First-principles data

- methylated amorphous SiO2 (a model of SiOCH), with 2.8 Si-CH3 and 1.4 OH per nm², reaction O-[C3H9Si]* + Ru(EtCp)(dmpd) → O-Ru(EtCp)* + [C3H9Si]dmpd (Ru(EtCp)(dmpd) = (2,4-dimethylpentadienyl)(ethylcyclopentadienyl)ruthenium) at a full inhibitor layer of (dimethylamino)trimethylsilane (bound by SiMe3(NMe2) + H* → SiC3H9* + C2H7N; 0.7 per nm²), 1.45 nm² cell, gas at 10 Pa: transition-state theory on optB88-vdW//r2SCAN+rVV10 (remark: not checked against measurements; one patch of a glass that a learned potential made; the slab may have a lower form; with estimated vibrations) log10 of the rate constant from the adsorbed state in s⁻¹ at 250 °C -16.3